Simulation summary

r2SCAN+rVV10 gives rhombohedral NaLiSn₂Br₆ (R3, rhombohedral) a mean Na Bader volume of 9.1 Å^3, a mean Li Bader volume of 4.0 Å^3, a mean Sn Bader volume of 25.6 Å^3 and a mean Br Bader volume of 39.6 Å^3.
r2SCAN+U+rVV10 predicts that monoclinic CrSbF₁₀ (P2₁/c, monoclinic) has a mean Cr Bader volume of 6.0 Å^3, a mean Sb Bader volume of 8.2 Å^3 and a mean F Bader volume of 14.0 Å^3.
DFT (r2SCAN) gives cubic K₂NiFe(CN)₆ a mean K Bader volume of 25.8 Å^3, a mean Ni Bader volume of 8.3 Å^3, a mean Fe Bader volume of 7.8 Å^3, a mean C Bader volume of 10.8 Å^3 and a mean N Bader volume of 20.8 Å^3.
DFT (r2SCAN) predicts that orthorhombic Sc₃AgGa (Cmcm, orthorhombic) has a mean Sc Bader volume of 14.5 Å^3, a mean Ag Bader volume of 28.2 Å^3 and a mean Ga Bader volume of 28.8 Å^3.
DFT (r2SCAN) predicts that monoclinic Nb₂CoIrSn₂ (Pm, monoclinic) has a mean Nb Bader volume of 15.4 Å^3, a mean Co Bader volume of 16.0 Å^3, a mean Ir Bader volume of 24.0 Å^3 and a mean Sn Bader volume of 20.7 Å^3.
DFT (r2SCAN) predicts that monoclinic PdPtBi (C2/m, monoclinic) has a mean Pd Bader volume of 17.8 Å^3, a mean Pt Bader volume of 19.4 Å^3 and a mean Bi Bader volume of 23.9 Å^3.
r2SCAN+U+rVV10 gives triclinic C₄H₄Mn₃O₁₀P₂ (P1̄, triclinic) a mean Mn Bader volume of 10.4 Å^3, a mean H Bader volume of 5.7 Å^3, a mean C Bader volume of 7.9 Å^3, a mean P Bader volume of 3.4 Å^3 and a mean O Bader volume of 14.9 Å^3.
DFT (r2SCAN) predicts that Sr2GaO3Cl (P4/nmm) has a mean Sr Bader volume of 16.3 Å^3, a mean Ga Bader volume of 7.7 Å^3, a mean O Bader volume of 13.9 Å^3 and a mean Cl Bader volume of 27.7 Å^3.
DFT (r2SCAN) predicts that triclinic GaPO₂S₂ (P1, triclinic) has a mean Ga Bader volume of 10.9 Å^3, a mean P Bader volume of 6.1 Å^3, a mean O Bader volume of 17.8 Å^3 and a mean S Bader volume of 30.2 Å^3.
DFT (r2SCAN) gives hexagonal CaPd₃Sn₂ (P6/mmm, hexagonal) a mean Ca Bader volume of 15.4 Å^3, a mean Pd Bader volume of 22.4 Å^3 and a mean Sn Bader volume of 20.8 Å^3.
r2SCAN+rVV10 gives triclinic AlPS₄ (P1̄, triclinic) a mean Al Bader volume of 5.0 Å^3, a mean P Bader volume of 10.1 Å^3 and a mean S Bader volume of 29.1 Å^3.
r2SCAN+U+rVV10 gives triclinic TlAgMnCl₅ (P1̄, triclinic) a mean Tl Bader volume of 31.2 Å^3, a mean Ag Bader volume of 17.2 Å^3, a mean Mn Bader volume of 10.7 Å^3 and a mean Cl Bader volume of 27.4 Å^3.
DFT (r2SCAN) predicts that monoclinic La₄MnZn (C2/m, monoclinic) has a mean La Bader volume of 30.7 Å^3, a mean Mn Bader volume of 27.7 Å^3 and a mean Zn Bader volume of 31.1 Å^3.
DFT (r2SCAN) predicts that orthorhombic NbMnGe (Pnma, orthorhombic) has a mean Nb Bader volume of 15.1 Å^3, a mean Mn Bader volume of 12.3 Å^3 and a mean Ge Bader volume of 17.7 Å^3.
DFT (r2SCAN) gives orthorhombic YbFe₆Ga₆ (Immm, orthorhombic) a mean Yb Bader volume of 14.4 Å^3, a mean Fe Bader volume of 12.7 Å^3 and a mean Ga Bader volume of 15.4 Å^3.
DFT (r2SCAN) gives orthorhombic Y₂PtZn₅ (Cmcm, orthorhombic) a mean Y Bader volume of 15.8 Å^3, a mean Pt Bader volume of 29.6 Å^3 and a mean Zn Bader volume of 17.2 Å^3.
DFT (r2SCAN) gives orthorhombic Pd₃PtAg₄ (Immm, orthorhombic) a mean Pd Bader volume of 16.2 Å^3, a mean Pt Bader volume of 18.4 Å^3 and a mean Ag Bader volume of 15.5 Å^3.
DFT (r2SCAN) predicts that kesterite Cu₂ZnGeS₄ (I4̄, tetragonal) has a mean Cu Bader volume of 13.7 Å^3, a mean Zn Bader volume of 12.9 Å^3, a mean Ge Bader volume of 13.3 Å^3 and a mean S Bader volume of 23.6 Å^3.
r2SCAN+U predicts that LaCoF7 (P21/c) has a mean La Bader volume of 17.7 Å^3, a mean Co Bader volume of 6.1 Å^3 and a mean F Bader volume of 14.4 Å^3.
DFT (r2SCAN) predicts that tetragonal Cd₂Ge₇O₁₆ (P4̄b2, tetragonal) has a mean Cd Bader volume of 14.8 Å^3, a mean Ge Bader volume of 7.0 Å^3 and a mean O Bader volume of 13.6 Å^3.
r2SCAN+U predicts that MgCo3O6 (C2) has a mean Mg Bader volume of 4.9 Å^3, a mean Co Bader volume of 6.9 Å^3 and a mean O Bader volume of 12.1 Å^3.
r2SCAN+U gives rhombohedral TlBe₂NpCl₈ (R3̄, rhombohedral) a mean Tl Bader volume of 33.1 Å^3, a mean Be Bader volume of 1.8 Å^3, a mean Np Bader volume of 21.3 Å^3 and a mean Cl Bader volume of 31.0 Å^3.
DFT (r2SCAN) predicts that orthorhombic ScPtP (Pnma, orthorhombic) has a mean Sc Bader volume of 10.2 Å^3, a mean Pt Bader volume of 20.0 Å^3 and a mean P Bader volume of 17.2 Å^3.
r2SCAN+rVV10 gives rhombohedral Y₈GaTe₄S₃ (R3̄m, rhombohedral) a mean Y Bader volume of 16.5 Å^3, a mean Ga Bader volume of 33.6 Å^3, a mean Te Bader volume of 39.1 Å^3 and a mean S Bader volume of 28.5 Å^3.
r2SCAN+rVV10 gives triclinic CsAuI₆ (P1̄, triclinic) a mean Cs Bader volume of 38.5 Å^3, a mean Au Bader volume of 24.7 Å^3 and a mean I Bader volume of 44.9 Å^3.
DFT (r2SCAN) predicts that tetragonal CsKMgF₄ (I4mm, tetragonal) has a mean Cs Bader volume of 32.7 Å^3, a mean K Bader volume of 20.3 Å^3, a mean Mg Bader volume of 4.5 Å^3 and a mean F Bader volume of 15.3 Å^3.
r2SCAN+rVV10 predicts that EuSnBr4 (R-3m) has a mean Eu Bader volume of 21.0 Å^3, a mean Sn Bader volume of 24.1 Å^3 and a mean Br Bader volume of 40.1 Å^3.
DFT (r2SCAN) predicts that monoclinic Sc₂Rh₃O₈ (C2/m, monoclinic) has a mean Sc Bader volume of 9.3 Å^3, a mean Rh Bader volume of 11.2 Å^3 and a mean O Bader volume of 12.1 Å^3.
r2SCAN+U predicts that monoclinic Sr₃YCo₂O₈ (Pm, monoclinic) has a mean Sr Bader volume of 15.5 Å^3, a mean Y Bader volume of 13.1 Å^3, a mean Co Bader volume of 7.0 Å^3 and a mean O Bader volume of 12.7 Å^3.
r2SCAN+rVV10 predicts that BiSbS3 (Pnma) has a mean Bi Bader volume of 22.8 Å^3, a mean Sb Bader volume of 21.6 Å^3 and a mean S Bader volume of 26.5 Å^3.
DFT (r2SCAN) gives Hf2Ti3C4 (C2/m) a mean Hf Bader volume of 15.1 Å^3, a mean Ti Bader volume of 8.8 Å^3 and a mean C Bader volume of 13.4 Å^3.
DFT (r2SCAN) gives monoclinic K₂Mo₂O₇ (C2/m, monoclinic) a mean K Bader volume of 20.3 Å^3, a mean Mo Bader volume of 11.7 Å^3 and a mean O Bader volume of 20.5 Å^3.